Calculated properties

Q: What does DFT-r2SCAN give for HoNiSb2 (space group P4/nmm)?
A: The 5d-projected electron count per Ho site in the occupied bands is 2.3, the occupied Ho 5d band centre relative to EF is -2.95 eV, the 3d-projected electron count per Ni site in the occupied bands is 9.0, the occupied Ni 3d band centre relative to EF is -1.85 eV, the 5s-projected electron count per Sb site in the occupied bands is 1.6 and the occupied Sb 5s band centre relative to EF is -9.79 eV.